Formula & Symmetry & System & Theory & Remark & Result \\
\hline
MgNiF$_5$ & C2/c, #15 & neutral Mg self-interstitial, 28-atom supercell & hybrid DFT (HSE06) & not the ground state & calculated electronic gap between occupied and empty levels 0.144 eV; M$_{tot}$ per cell 8 μB; largest on-site spin moment 2.152 μB \\
SrMgPtGa$_2$(100) slab & Imm2, #44 & 6.5 Å slab & HSE03 & doubtful: it includes the strain energy of another functional's geometry & surface energy γ 0.94 J m-2 \\
Fe$_2$S$_3$N & Pm, #6 & - & PBEsol+DMFT & - & max. long-lived d moment (PM state) 0.985 μB; maximum short-time (τ = 0) d-shell moment 1.763 μB; ratio of the quasiparticle effective mass to the band mass 4.067 \\
MgHg$_6$Te$_7$ & Cm, #8 & Se replacing Te (site 7 of 7), sublattice concentration 1/21 & PBEsol+D3 & - & substitutional energy -0.18 eV \\
LiFeSnPbO6 & R3 & - & DFT (r2SCAN) & doubtful: the run may have ended in a false, metastable or unconverged electronic or spin state & volumetric mass density 6.982 g cm⁻³; mean nearest-neighbour distance 1.953 Å; length of lattice vector a 5.229 Å; lattice parameter c 14.61 Å \\
epsilon-iron monosilicide & P2$_1$3, #198 & Bi replacing Si, sublattice concentration 1/16 & DFT (r2SCAN) & doubtful: the moment doesn't fit the electron count, so bands are partly filled on this k-mesh & M$_{tot}$ per cell 15.96 μB; largest on-site spin moment 1.424 μB \\
TiMo$_2$S$_6$ & Cm, #8 & Sb replacing Mo (site 2 of 2), sublattice concentration 1/6 & DFT (r2SCAN) & - & density of states within about 0.4 eV of the Fermi energy 0.317 states/eV per atom \\
MgRh$_4$Ge$_6$(001) slab & I-42m, #121 & 13.6 Å slab & optPBE-vdW & doubtful: it includes the strain energy of another functional's geometry & surface energy γ 1.24 J m-2 \\
Hg2Zn4S5Se & P3m1 & In substituting for Hg (site 1 of 2), 1 in 6 & DFT (r2SCAN) & doubtful & substitutional energy -0.18 eV \\
ordered Hg$_{0.25}$Zn$_{0.75}$S & R3m, #160 & neutral Hg-site vacancy (site 2 of 2), 48-atom supercell & SCAN+rVV10 & - & calculated widest band gap in the vicinity of the Fermi level 1.185 eV; calculated electronic gap between occupied and empty levels 0.000 eV \\
Gd6MoO12 & R-3 & N substituting for O (next to 4 Gd), 4.17% N & DFT-PBEsol & doubtful & M$_{tot}$ per cell 83 μB; largest on-site spin moment 6.833 μB \\
SnSi7GeC & Cm & - & r2SCAN+SOC & doubtful: it includes the strain energy of another functional's geometry & mixing enthalpy with respect to Cm SnSi$_8$C and Cm SnGe$_8$C -9.295 meV atom⁻¹ \\
Na5CuO2Te & P4/mmm & As substituting for Te, 1 in 4 & hybrid DFT (HSE06) & - & substitutional energy 2.67 eV \\
ordered In$_{0.75}$Ga$_{0.25}$As$_{0.5}$Sb$_{0.25}$P$_{0.25}$ & C2, #5 & - & CAM-B3LYP & - & calculated band gap E$_g$ 2.79 eV \\
zinc-blende beryllium polonide & - & neutral H at an interstitial site, in the beryllium-rich limit, using a cell of 32 atoms & DFT-PBEsol & - & defect formation energy 2.15 eV \\
AgBi$_2$F$_8$(110) slab & C2/m, #12 & 3.5 Å slab & hybrid DFT (HSE06) & - & calculated band gap E$_g$ 0.00 eV \\
Sc$_{10}$Ga$_3$As$_3$ & P-62m, #189 & Si replacing Ga, sublattice concentration 1/6 & PET-MAD-S 1.6 (machine-learned potential) & - & substitutional energy -0.44 eV \\
LaCu$_4$Ga$_6$ & P-6m2, #187 & Cd replacing Ga (12-fold site), sublattice concentration 1/18 & optB88-vdW & doubtful: it includes the strain energy of another functional's geometry & substitutional energy 0.29 eV \\
Pb8SSe6Te & Cmmm & Sb substituting for Se (site 2 of 2), 1 in 12 & DFT (r2SCAN) & - & length of lattice vector a 8.760 Å; length of lattice vector b 24.90 Å; lattice parameter c 4.376 Å; average distance from the dopant site to its 6 nearest neighbors 3.123 Å; lattice volume change on a per-atom basis 0.323 % \\
MgHfZn & P4/nmm & (100) surface, 4.8 Å film & BEEF-vdW & - & density of states within about 0.2 eV of the Fermi energy 0.390 states/eV per atom \\
Mg$_3$Au$_2$Ge$_4$ & C2/m, #12 & - & MACE-MPA-0 (machine-learned potential) & - & E$_f$ -0.20 eV/atom \\
V$_2$IrC(11-20) slab & P6$_3$/mmc, #194 & 5.6 Å slab & DFT (r2SCAN) & - & surface energy γ 3.30 J m-2 \\
Fe4Pt5Ni4 & I4/m & - & DFT-PBEsol & - & mean atomic volume 12.7 A^3/atom \\
La$_4$GeP$_2$(110) slab & Cmcm, #63 & 8.1 Å slab & DFT (r2SCAN) & - & electron work function 2.32 eV \\